Calculated properties

crystal	symmetry	method	energy separation between the two highest valence bands [eV]
orthorhombic Ge2Ta2O7	Cmc21	DFT (r2SCAN)	0.12
SrSiO3	R-3c	DFT (r2SCAN)	0.00
tetragonal LaPO4	I41/a	DFT (r2SCAN)	0.09
monoclinic Cs2RbSmF6	P21/c	DFT (r2SCAN)	0.00
orthorhombic RbPb2F5	Immm	DFT (r2SCAN)	0.39
hexagonal Ba7Cl2F12	P-6	DFT (r2SCAN)	0.00
Ba2IBrF2	P4mm	r²SCAN+rVV10	0.00
monoclinic Fr2(NH3)H2	Cm	DFT (r2SCAN)	0.31
orthorhombic Sc2TiO5	Cmc21	DFT (r2SCAN)	0.10
trigonal ordered W0.5Mo0.5Te1.5Se0.5	P3m1	r²SCAN+rVV10	0.11
hexagonal perovskite Ba5Ta4O15	-	DFT (r2SCAN)	0.01
monoclinic InTaO4	C2/m	DFT (r2SCAN)	0.04